- La3ScGe3 in Cc: r2SCAN E_form -0.9 eV atom⁻¹
- Ti3ZnN in Cmcm: r2SCAN net magnetic moment μ 0.0 μ_B/atom
- MgB12H9(001) in C2/m: r2SCAN surface energy γ 0.3 J/m^2
- Co3C2 in C2/m: r2SCAN mass per unit volume 6.73 g/cc, ΔE vs. competing phases 79 meV atom⁻¹, crystal binding energy relative to isolated atoms 5.80 eV atom⁻¹, total DOS at the Fermi energy 0.46 per eV per atom
- ZnIn2SiN4 in Pmn2_1: r2SCAN average volume per atom 13 Å3/atom
- ZrTiCr2Ge2 in Pmn21, (120) surface: r2SCAN WF 4.4 eV
- Cr2SnTe5 in P3m1: r2SCAN+rVV10 average volume per atom 28 Å3/atom
- Sc2CHF in P3m1, ion: H, by: vacancy, directions: 1: a learned potential (on structures that it relaxed and DFT didn't) ML-potential V_H hopping barrier E_mig for the easiest percolating pathway 1.02 eV